(0001) surface of β-Si$_3$N$_4$ with NH$_2$ and NH coverages of 6.0 and 6.0 nm⁻², Hf atom (in H7HfIN3Si; bonded to 3 N, and to 4 N of the surface) of the adsorbed product of the step Hf-N-H* + SiH2I2 → Hf-N-SiH2I* + HI (earlier: HfCl4 binds at N-H and loses Cl as HCl, then NH3 replaces the grafted group's Cl with NH2, releasing HCl (three times)), coverage 0.67 per nm² | r2SCAN+rVV10 (remark: the product may have lower forms) | shortest Hf–N bond length 2.12 Å | length of the longest hafnium–nitrogen bond 2.15 Å | minimum adsorbate–substrate bond length d(Hf–N) 2.16 Å | longest Hf–N bond length to the surface 2.76 Å | Δz above the uppermost heavy atom of the adsorbate-free surface 0.7 Å